ordered AlP<sub>0.5</sub>As<sub>0.5</sub> (R-3m, #166)
functional: r2SCAN meta-GGA
average DOS within approximately ±0.4 eV of the Fermi level: 0.279 states/eV per atom